Simulation summary

1. Sc6CN2 [C2/m], (20-1) facet: PET-MAD, on structures that it relaxed and DFT didn't (remark: on (20−1), with the saddle 1.85 eV below the gas) barrier to splitting gaseous N2 by a learned potential, which relaxed the structures 0.00 eV
2. Hf4NiN2 [Cmcm], (130) facet: PET-MAD, on structures that it relaxed and DFT didn't (remark: on (130), with the saddle 1.99 eV below the gas) barrier to splitting gaseous N2 by a learned potential, which relaxed the structures 0.00 eV
3. Hf3BN2 [Immm], (010) surface: PET-MAD, on structures that it relaxed and DFT didn't (remark: on (010), next to B and Hf) barrier to splitting gaseous N2 by a learned potential, which relaxed the structures 0.35 eV, barrier to splitting adsorbed N2 by a learned potential, which relaxed the structures 0.19 eV, energy of N2's fragments side by side by a learned potential, which relaxed the structures -3.13 eV
4. Sm2Mg2Zn15 [R-3m], (0001) facet: PET-MAD, on structures that it relaxed and DFT didn't (remark: on the SmZn3 side of (0001), next to Sm and Zn) barrier to splitting gaseous N2 by a learned potential, which relaxed the structures 0.87 eV, barrier to splitting adsorbed N2 by a learned potential, which relaxed the structures 1.24 eV, transition-state energy for splitting N2 by a learned potential, which relaxed the structures 0.87 eV, energy of N2's fragments side by side by a learned potential, which relaxed the structures -0.20 eV